Calculated properties

According to DFT-r2SCAN, V_O filled by one H in amorphous InGaZnO4 (cooling rate = 3 K/ps) (charge state +1, H–In bond lengths 2.02, 2.13 and 2.21 Å, nearest H–O distance 2.83 Å) (remark: a learned potential made the glass; this method's wavenumbers just missed their lab check) has a highest harmonic wavenumber of H of 1008 cm-1 and a Bader charge of H of -0.49 e. At the RPBE//rev-vdW-DF2 level, the reaction cyclo[C(CH2CH3)(O)CHCHCHCH]* → (EtCp)* + O* on Mo(110) shows an activation barrier from the adsorbed reactant of 0.28 eV. According to DFT-PBEsol, interstitial Br in diamond-cubic germanium (at the lowest point of the migration energy curve) (remark: the same calculation in r2SCAN missed its lab check) has a relaxation volume (charge +1, Fermi level at the valence band top) of 30.8 Å³ and a relaxation volume (charge +1, Fermi level at the conduction band bottom) of 37.9 Å³. According to transition-state theory on HSE06-D3(BJ)//r2SCAN+rVV10, GeH4 adsorbed on (2×1)-reconstructed Si0.5Ge0.5(100) with each dimer atom capped by one H (supercell area of 1.22 nm²) (remark: not checked against measurements; one random arrangement of the alloy) has a log10 of the rate constant of molecular desorption in s⁻¹ (150 °C) of 11.5, a log10 of the rate constant of molecular desorption in s⁻¹ (250 °C) of 12.0, a log10 of the rate constant of molecular desorption in s⁻¹ (350 °C) of 12.3 and a log10 of the rate constant of molecular desorption in s⁻¹ (450 °C) of 12.5.